Computed values

Task: estimate the r2SCAN+D3(BJ) result for the (10-10) surface of ScAgGa (space group P-62m) (19.2 Å film) (remark: doubtful).
Answer: density of states within about 0.2 eV of the Fermi energy 0.481 states/eV per atom

Task: estimate the HISS result for Ti3Pt2PdZn2Al (space group Amm2).
Answer: density of states within about 0.2 eV of the Fermi energy 0.436 states/eV per atom

Q: What does EAM (force field) give for the (001) surface of CoAl12 (space group Im-3) (11.1 Å film)?
A: The surface energy per unit area is 1.19 J/m2.

Task: estimate the HSE03 result for an Ir substitutional on Co (site 1 of 2) in BaCoO₃ (space group R-3m, No. 166) (1 out of 6).
Answer: net magnetic moment of the simulation cell (spin only) 10 μ_B and highest spin magnetic moment among all atomic sites 3.138 μ_B